Computed values

compound; system; functional; remark; result
a free-standing (001) film of 3 cation layers cut from monoclinic (P21/c) HfO2; bare; one-shot HSE06 on r2SCAN+rVV10 orbitals and geometries; "not checked against measurements; it may have no barrier to the lower form; only metastable"; "surface energy (mean of both faces) 1.84 J/m²; energy relative to the bulk monoclinic (P21/c) phase 1007.1 meV per cation"
m-ZrO2 (011) slab in vacuum (P21/c, 8 cation layers); with 1 × (3 O replaced by 2 N) on each face per 38 Å² cell; PBEsol on r2SCAN+rVV10 geometries; not checked against measurements; "surface energy (mean of both faces, relative to the crystal and free NH3 and H2O at 0 K) 3.41 J/m²; energy relative to the bulk monoclinic (P21/c) phase and free NH3 and H2O at 0 K 1008.5 meV per cation; energy change from the bare film (per 3 O replaced by 2 N, taking up NH3 and giving off H2O, negative if favorable) 4.540 eV; magnitude of the difference between its faces' vacuum levels 0.00 eV"